First-principles data

bare RuAl(110), surface Ru atom (bonded to 6 Al and 4 Ru, and to C and Al of the adsorbate; 0.2 Å above the adsorbate-free surface's top heavy atom) beside reacted AlMe2Cl (split into C2H6Al (on Ru) and Cl (on Al and Ru)), coverage 1.00 per nm² by PBEsol ΔSCF on r2SCAN+rVV10 geometries (remark: its lab check passed, but had no case like this; other products may be lower) => Ru 3d5/2 relative binding energy (substrate line set to zero) 0.21 eV